Simulation summary

* wurtzite GaN in P63mc, Fe on Ga's site next to a vacancy of N, in its lowest form at each charge: HSE06 (remark: not checked against measurements) change in defect formation energy at -1.5% volumetric strain under hydrostatic deformation, charge state -1, Fermi level at the VBM -92 meV, change in defect formation energy at +1.5% volumetric strain under hydrostatic deformation, charge state -1, Fermi level at the VBM 76 meV, E_form(ε_biax = -2%) − E_form(ε_biax = 0), (001) plane, q = -1, EF = EV -64 meV, E_form(ε_biax = +2%) − E_form(ε_biax = 0), (001) plane, q = -1, EF = EV -194 meV, ΔE_form (-1% strain, uniaxial stress ∥ [100], q = -1, EF at VBM, most stable orientation) -45 meV, ΔE_form (+1% strain, uniaxial stress ∥ [100], q = -1, EF at VBM, most stable orientation) -44 meV
* H diffusion along the coincidence interface of Rh(111) with N-terminated wurtzite AlN(000-1), 4:3 heterointerface supercell, azimuthal angle 30°, misfit strain of -0.1% and -0.1% accommodated in AlN: r2SCAN (remark: this method missed its lab check; an idealized interface) H_i migration barrier, [1̄01] direction 0.32 eV, H_i migration barrier, [12̄1] direction 0.32 eV
* unsupported 6-cation-layer Hf₀.₅Zr₀.₅O₂ (001) slab cleaved from the tetragonal P42/nmc phase, hkl for a 3.6 × 3.6 × 5.2 Å cell, Hf/Zr planes alternating, 2 × (O → 2 F) per face per 26 Å²: LDA on r2SCAN+rVV10 geometries (remark: not checked against measurements; the bare film is only metastable; it may have no barrier to the lower form; only metastable) reaction energy relative to the bare film per O replaced by 2 F, consuming HF and releasing H₂O (negative if favorable) -2.184 eV
* Si(111), with one H on each top Si atom, then modified (added H: 6.9 per nm²), recoil ejection of H from the surface, kick along the outward normal to the H atom, which has 1 H-Si bond to the surface and is outermost, 1.15 nm² cell at 0 K: r2SCAN r(H–Si) of the bond to the substrate prior to the kick 1.48 Å, q(H) of the kicked atom (Bader partitioning, before recoil) -0.62 e
* LiF (100) surface, ligand transfer F* + BBr3 → Br* + BFBr2, which hands Br to a top Li atom (originally bonded to 5 F), 1.18 nm² surface cell: r2SCAN+rVV10 (remark: not checked against measurements) binding energy of the reactant on the surface before reaction (negative if bound) -0.86 eV, ΔE_rxn (separated reactants → separated products) -0.36 eV, reaction energy from the separated reactants to the adsorbed products, before desorption -0.77 eV, energy change on desorption of the gaseous product 0.41 eV
* HfO2 on Si(001), O vacancy (charge +2; 3.2 Å into the amorphous HfO2 from the interface; nearest its centre are Hf at 2.3 Å, Hf at 2.4 Å and O at 2.5 Å) in a stack: PBEsol on HSE06 geometries (remark: atoms' shifts narrowly missed their lab check; one small model of the interface) defect-induced initial-state Hf 4f CLS of a single atom at 2.3 Å from the centre of the defect 0.81 eV, defect-induced initial-state Hf 4f CLS of a single atom at 2.4 Å from the centre of the defect 0.50 eV, initial-state ΔBE(O 1s) due to the defect (single atom, lower ΔBE of 2 site types 2.5 Å from defect center) 0.78 eV, defect-induced O 1s XPS binding energy shift in the initial-state approximation for the one atom of the higher-valued of 2 types located 2.5 Å from the center of the defect 0.93 eV, defect-induced initial-state Hf 4f CLS of a single atom at 2.5 Å from the centre of the defect 0.46 eV, defect-induced initial-state O 1s binding-energy shift for one atom 2.8 Å from the defect center (3rd highest value among 3 site types at that distance) 0.30 eV
* iridium monosilicide in #62, Pt diffusion via vacancies, substitutional on the Si site, paired with a Si vacancy, b < a < c setting: optB86b-vdW on r2SCAN geometries (remark: the same calculation in r2SCAN missed its lab check; an upper bound) Ea for diffusion at constant cv 0.31 eV
* substitutional Ga on an Hf site near the amorphous HfO₂/amorphous InGaZnO₄ interface, distance to interface 2 = 0.6 Å, in a-HfO₂, O coordination number 8: TASK (remark: one site in one model; shallow levels aren't counted) thermodynamically stable charge state with EF at the valence band maximum of amorphous InGaZnO₄ 1 e, equilibrium charge state at EF = EC in a-InGaZnO₄ -1 e
* gaseous Zr(C2H5)2F2: ωB97X-D3(BJ) μ_tot 1.93 D
* Ru(dmpd)2 adsorbed on Ru(0001), dmpd: 2,4-dimethylpentadienyl: detailed balance with unit sticking on optB88-vdW//rev-vdW-DF2 (remark: the same calculation in rev-vdW-DF2 missed its lab check on binding energies) log10 k_des (s⁻¹) at 200 °C 1.8, log10 k_des (s⁻¹) at 300 °C 4.5, log10 k_des (s⁻¹) at 400 °C 6.4
* H/Si₀.₅Ge₀.₅(100)-(2×1) with 1 H on every dimer atom, reaction Si-H* + Ti(NMe2)4 → Si-Ti(NMe2)3* + HNMe2 (ligand exchange on a hydrogen-ended surface), 1.22 nm² surface cell: r2SCAN+rVV10 (remark: not checked against measurements; a lower path may exist; one random arrangement of the alloy; the saddle covers only part of the step) activation barrier from the adsorbed state 0.56 eV, apparent activation energy (TS relative to the separated reactants) -0.08 eV, reverse activation barrier measured from the adsorbed final state 0.17 eV, overall energy barrier including desorption (largest rise from any state to a later one) 0.56 eV
* a-Al₂O₃/a-Si₃N₄ interface with a nearby nitrogen vacancy, 4.1 Å into the a-Si₃N₄ layer from interface 2, bonded to 2 Si, EF at EV(a-Si₃N₄), reference: N₂ molecules: r2SCAN (remark: one site in one model; not checked against measurements) formation energy, charge state +1 0.57 eV, formation energy, charge state 0 2.62 eV, formation energy, charge state -1 5.00 eV